We ran r2SCAN on aluminum niobate (AlNbO₄) (Cmmm, orthorhombic) and found that its average electron effective mass is 0.92 m_0.